Relaxed structures from a DFT study of C on Zn's site in MgZnSe2 (P-4m2)

They can include metastable forms and reference structures, such as a clean host or a free molecule. Learned potentials proposed many of the starting structures, and made any amorphous part.

A periodic cell (CMg12Se24Zn11, charge -1, net moment 1 μB), relaxed in DD-RSH-CAM with forces of up to 0.27 eV/Å left:
48
Lattice="-4.0806 -8.1612 -5.8158 4.0806 -8.1612 5.8158 -8.1612 4.0806 5.8158" pbc="T T T"
Zn -6.105 -6.059 -3.006
Se -2.103 -8.049 -1.895
Se -2.302 -4.006 -1.754
Se -2.09 -12.124 -1.569
Se -6.089 -8.163 -1.605
Se -6.25 -4.017 -1.51
Mg -4.035 -8.046 -0.114
Mg -4.118 -4.012 -0.101
Mg -4.094 -12.194 -0.008
Mg -0.107 -12.216 0.055
Mg -8.238 -4.128 0.066
Se -0.031 -2.19 1.242
Se -4.126 -10.096 1.438
Se -0.132 -10.006 1.353
Se -0.015 -14.244 1.493
Se -8.088 -6.214 1.472
Se -4.07 -6.073 1.454
Se -0.093 -6.109 1.5
Se -4.047 -2.006 1.459
Se -8.238 -2.252 1.888
Zn -10.26 -6.167 2.64
Zn -1.938 -2.058 2.787
Zn -6.132 -10.193 2.93
Zn -2.082 -10.135 2.875
Zn 1.823 -10.076 2.909
Zn -6.058 -6.2 2.929
Zn 1.962 -6.026 2.877
Zn -5.971 -2.111 2.942
Zn -2.09 -6.152 2.958
C -8.911 -2.533 3.766
Se 1.923 -8.037 4.285
Se -5.996 -4.168 4.318
Se -2.042 -4.058 4.29
Se -6.126 -0.054 4.316
Se -6.187 -12.224 4.359
Se -6.155 -8.196 4.399
Se -2.232 -8.181 4.436
Mg -8.429 -0.328 5.412
Mg -8.206 -3.859 5.538
Mg -4.034 -0.071 5.749
Mg -0.091 -8.09 5.816
Mg 3.948 -8.098 5.846
Mg -4.021 -4.127 5.877
Mg -4.251 -8.247 6.092
Se -0.096 -6.058 7.342
Se -4.1 -2.046 7.339
Se -4.164 -6.116 7.42
Zn -2.103 -6.124 8.79

A periodic cell (CMg12Se24Zn11, charge -2, net moment 2 μB), relaxed in DD-RSH-CAM:
48
Lattice="-4.0806 -8.1612 -5.8158 4.0806 -8.1612 5.8158 -8.1612 4.0806 5.8158" pbc="T T T"
Zn -2.046 -10.16 -2.774
Zn -6.149 -6.051 -2.672
Se -2.089 -4.167 -1.564
Se -1.998 -12.28 -1.47
Se -2.007 -8.111 -1.508
Se -6.067 -8.177 -1.426
Se -6.318 -4.048 -1.299
Mg -0.095 -4.106 -0.093
Mg -4.084 -4.038 -0.079
Mg -0.04 -8.186 -0.019
Mg -3.945 -8.149 0.011
Mg -8.141 -8.03 0.042
Mg -4.025 -12.249 0.052
Mg -8.957 -3.762 0.589
C -10.906 -3.118 1.424
Se -0.102 -14.162 1.54
Se -4.039 -10.192 1.53
Se 0.029 -10.192 1.548
Se -4.057 -6.077 1.507
Se 0.043 -6.122 1.48
Se 0.052 -2.133 1.516
Se -3.977 -2.038 1.533
Se -8.182 -6.024 1.57
Se -8.034 -1.766 1.678
Zn -6.095 -10.188 2.895
Zn -1.994 -6.104 2.88
Zn -6.099 -6.042 2.908
Zn -6.022 -1.983 2.903
Zn -1.951 -2.033 2.916
Zn -2.008 -10.313 2.992
Zn 2.07 -10.291 2.998
Se -6.103 -12.274 4.167
Se 2.095 -8.159 4.309
Se -6.04 -8.131 4.295
Se -1.955 -8.147 4.273
Se -1.984 -4.08 4.346
Se -6.084 -4.036 4.349
Se -6.083 0.049 4.365
Mg 0.066 -8.176 5.825
Mg -8.071 -8.09 5.79
Mg -3.971 -8.148 5.822
Mg -4.046 -4.031 5.834
Mg -8.072 3.999 5.791
Se -4.083 -6.078 7.299
Se 0.078 -6.146 7.347
Se -4.058 -1.96 7.307
Zn -2.023 -6.167 8.659
Zn -6.097 -2.049 8.726

A periodic cell (CMg12Se24Zn11, charge -4), relaxed in DD-RSH-CAM with forces of up to 0.11 eV/Å left:
48
Lattice="-4.0806 -8.1612 -5.8158 4.0806 -8.1612 5.8158 -8.1612 4.0806 5.8158" pbc="T T T"
Se -4.402 -6.429 -4.194
Zn -6.279 -6.147 -2.811
Zn -2.048 -10.241 -2.671
Se -1.808 -4.445 -2.372
Se -2.054 -8.141 -1.469
Se -6.233 -8.239 -1.405
Se -6.024 -4.112 -1.391
Se -1.861 -12.32 -1.343
Mg -0.584 -4.071 -0.072
Mg -3.534 -4.033 -0.136
Mg -3.989 -12.282 -0.018
Mg -0.064 -8.266 0.014
Mg -4.064 -8.167 -0.014
Mg -8.184 -4.098 -0.039
Mg -0.123 -0.133 0.084
Se -4.112 -6.077 1.447
Se 0 -10.325 1.497
Se -4.071 -10.244 1.519
Se 0.011 -6.159 1.48
Se -8.243 -6.089 1.526
Se -8.144 -2.141 1.484
Se 0.084 -2.165 1.584
Se -4.183 -2.03 1.591
Zn -6.143 -6.061 2.82
Zn -2.058 -6.145 2.831
Zn -2.038 -2.041 2.813
Zn 2.052 -10.256 2.946
Zn -6.132 -10.137 2.895
Zn -2.002 -10.269 2.961
Zn 1.972 -6.077 2.991
Zn -6.23 -1.871 2.974
Se -6.094 -8.081 4.191
Se -2.115 -8.152 4.343
Se 1.948 -8.209 4.327
Se -1.987 -4.085 4.279
Se -6.155 -4.034 4.299
Se -6.211 -12.157 4.367
Se -6.335 0.112 4.449
Mg -4.064 -3.919 5.717
Mg -0.073 -8.189 5.878
Mg -4.224 0.046 5.854
Mg -4.202 -8.002 5.96
Mg -7.288 -8.603 6.442
Se -4.078 -5.823 7.296
Se -4.133 -1.984 7.345
C -5.427 -8.919 7.383
Se -0.156 -6.116 7.382
Zn -2.176 -6.058 8.793

A periodic cell (CMg12Se24Zn11, charge -3, net moment 1 μB), relaxed in DD-RSH-CAM with forces of up to 0.11 eV/Å left:
48
Lattice="-4.0806 -8.1612 -5.8158 4.0806 -8.1612 5.8158 -8.1612 4.0806 5.8158" pbc="T T T"
Se -4.321 -6.425 -4.114
Zn -6.294 -6.181 -2.864
Zn -2.043 -10.257 -2.717
Se -1.854 -4.258 -2.065
Se -2.076 -8.165 -1.507
Se -1.848 -12.302 -1.362
Se -6.22 -8.264 -1.448
Se -6.119 -4.121 -1.42
Mg -3.764 -4.138 -0.226
Mg -0.067 -8.288 -0.052
Mg -0.27 -4.14 -0.087
Mg -3.977 -12.278 -0.04
Mg -4.067 -8.222 -0.038
Mg -8.231 -4.029 0.014
Mg -0.117 -0.067 0.08
Se -4.08 -6.115 1.428
Se -4.104 -10.261 1.524
Se -0.007 -10.285 1.526
Se -0.014 -6.198 1.467
Se -8.215 -6.086 1.511
Se 0.054 -2.165 1.506
Se -4.118 -2.119 1.454
Se -8.378 -2.222 1.737
Zn -6.12 -6.101 2.841
Zn -2.032 -2.067 2.809
Zn -6.211 -1.969 2.832
Zn -6.153 -10.131 2.916
Zn -2.062 -6.19 2.87
Zn -2.041 -10.258 2.951
Zn 1.976 -6.038 2.97
Se -6.076 -8.099 4.263
Se 1.961 -8.146 4.325
Se -6.131 -4.051 4.268
Se -1.979 -4.104 4.258
Se -6.236 0.05 4.316
Se -6.215 -12.163 4.367
Se -2.144 -8.19 4.387
Mg -4.052 -3.872 5.695
Mg -0.062 -8.183 5.849
Mg -4.193 0.059 5.825
Mg -4.186 -8.007 6.056
Mg -7.295 -8.547 6.526
Se -0.156 -6.121 7.347
Se -4.069 -5.768 7.284
Se -4.136 -1.951 7.34
C -5.416 -8.785 7.558
Zn -6.095 -6.055 8.712
Zn -2.164 -6.032 8.772

A periodic cell (CMg12Se24Zn11, charge -2), relaxed in DD-RSH-CAM with forces of up to 0.16 eV/Å left:
48
Lattice="-4.0806 -8.1612 -5.8158 4.0806 -8.1612 5.8158 -8.1612 4.0806 5.8158" pbc="T T T"
Mg -4.001 -8.265 -5.413
Se -3.863 -5.983 -3.994
C -2.736 -7.588 -3.814
Zn -2.06 -10.403 -2.877
Zn -6.064 -5.994 -2.833
Se -2.249 -8.113 -1.915
Se -6.141 -8.165 -1.559
Se -2.128 -4.121 -1.634
Se -1.921 -12.359 -1.379
Se -6.332 -4.027 -1.394
Mg -4.127 -4.013 -0.153
Mg -4.087 -8.128 -0.113
Mg -4.044 -12.24 0.029
Mg -8.122 -8.024 0.022
Mg -9.055 -3.689 0.837
Se -0.011 -10.091 1.4
Se 0.06 -6.213 1.413
Se -4.048 -6.082 1.417
Se -4.053 -10.143 1.464
Se 0.015 -2.398 1.515
Se -3.95 -2.027 1.468
Se -8.158 -6.03 1.566
Se -7.965 -1.666 1.67
Zn -1.984 -6.119 2.81
Zn -1.997 -10.288 2.925
Zn -6.073 -10.189 2.949
Zn -6.063 -6.058 2.876
Zn -1.964 -2.098 2.9
Zn -5.948 -1.912 2.86
Zn 2.022 -10.188 2.994
Se -1.948 -8.131 4.23
Se -5.994 -8.102 4.303
Se -2.013 -4.125 4.328
Se -6.057 -4.007 4.266
Se -6.203 -12.168 4.388
Se 2.162 -8.142 4.437
Se -6.066 0.081 4.363
Mg -8.261 -4.033 5.527
Mg -8.275 -0.139 5.616
Mg 0.042 -8.113 5.821
Mg -3.925 -8.05 5.826
Mg -4.064 -4.007 5.838
Mg -7.946 -8.186 5.912
Se -4.033 -1.944 7.321
Se 0.009 -6.09 7.372
Se -4.08 -6.004 7.357
Zn -6.074 -2.111 8.744
Zn -2.046 -6.028 8.794

A periodic cell (CMg12Se24Zn11, charge -1, atomic moments summing to 0.5 μB), relaxed in r2SCAN+rVV10:
48
Lattice="-4.0806 -8.1612 -5.8158 4.0806 -8.1612 5.8158 -8.1612 4.0806 5.8158" pbc="T T T"
Se -4.013 -6.087 -3.986
Zn -2.06 -10.362 -2.87
Zn -6.202 -6.046 -2.711
Se -2.211 -8.083 -1.86
Se -2.137 -4.085 -1.588
Se -6.178 -8.177 -1.496
Se -1.953 -12.329 -1.405
Se -6.305 -4.012 -1.36
Mg -0.13 -4.101 -0.122
Mg -4.059 -12.22 0.043
Mg -8.197 -8.099 0.048
Mg -4.107 -8.089 -0.05
Mg -4.097 -3.985 -0.045
Mg -12.049 -4.095 0.264
Mg -8.49 -3.865 0.358
Se -4.043 -10.131 1.503
Se -0.017 -10.101 1.485
Se -4.049 -6.063 1.5
Se 0.027 -6.122 1.477
Se -4.015 -1.99 1.55
Se -8.152 -6.092 1.601
Se -0.009 -2.203 1.558
Se -8.113 -1.809 1.686
C -10.732 -3.369 2.056
Zn -6.088 -10.151 2.91
Zn 2.061 -6.174 2.939
Zn -6.073 -6.075 2.931
Zn -1.994 -6.112 2.877
Zn -2.014 -2.072 2.924
Zn -6.066 -1.905 2.856
Zn -2.022 -10.228 2.961
Zn 2.037 -10.173 3.028
Se -6.143 -12.171 4.29
Se -6.022 -8.129 4.322
Se -1.958 -8.124 4.281
Se -2.015 -4.094 4.328
Se -6.086 -4.001 4.261
Se -6.129 0.08 4.338
Se 2.181 -8.117 4.413
Mg -8.209 -4.006 5.651
Mg 0.075 -8.118 5.838
Mg -4.081 -4.033 5.834
Mg -8.003 -8.17 5.921
Mg -3.956 -8.111 5.873
Se 0.009 -6.088 7.392
Se -4.097 -6.035 7.373
Se -4.064 -1.993 7.355
Zn -2.063 -6.064 8.753
